slab of Ge(110) whose top-layer atoms are each capped with one H, etch step (*Ge)(*GeH)GeF2 + HF(g) → (*GeH)GeF3 + *GeH (HF breaking the Ge-Ge back bond; once the site has reacted with 1 HF), 1.36 nm² cell by transition-state theory on r²SCAN+rVV10 (remark: this method missed its lab check on barriers; a higher saddle may lie on the way) -> log10 of the reaction rate per free site in s⁻¹ from the gas phase at 1 Torr and 25 °C -15.3, log10 of the reaction rate per free site in s⁻¹ from the gas phase at 1 Torr and 250 °C -7.5, log10 of the reaction rate per free site in s⁻¹ from the gas phase at 1 Torr and 600 °C -3.3, log10 of the forward rate constant (s⁻¹) at 25 °C, starting from the adsorbed reactant -12.1, log10 of the forward rate constant (s⁻¹) at 250 °C, starting from the adsorbed reactant -1.8, log10 of the forward rate constant (s⁻¹) at 600 °C, starting from the adsorbed reactant 3.7
clean monoclinic HfO2(-111) surface, surface Hf atom (bonded to 6 O, and to Cl of the adsorbate; 1.4 Å below the adsorbate-free surface's top heavy atom) beside intact adsorbed Cl2, coverage 0.76 per nm² by HSE06 ΔSCF on r²SCAN+rVV10 geometries (remark: its lab check passed, but had no case like this; at best metastable, as a reacted form is lower; less sure for a transition metal in a compound) -> binding energy offset of the hafnium 4f7/2 photoemission peak from the substrate's own peak 0.07 eV
β-Si3N4 (P63/m, #176), Hf incorporated on the Si sublattice paired with C incorporated on the Si sublattice, charge -1, spin 1/2, about Cs symmetry, nucleus: Si with 4 N at 1.73 to 1.74 Å, 2.65 Å from the atom with the most spin, mean of 2 alike by HSE06 hybrid DFT (remark: the isotropic part lacks core polarization) -> ²⁹Si A-tensor principal component of least magnitude -26.3 MHz, intermediate-magnitude principal value of the ²⁹Si hyperfine tensor -27.3 MHz, ²⁹Si principal hyperfine coupling constant of largest magnitude -32.6 MHz
amorphous In-Ga-Zn-O (In:Ga:Zn = 1:3:2), Ga atom (bonded to 4 O at 1.84 to 1.88 Å), defect-free, quenched sample 8 by HSE06 on r²SCAN geometries (remark: such values missed their lab check; a learned potential made the glass) -> quadrupole interaction constant C_Q of the ⁷¹Ga nucleus 19.1 MHz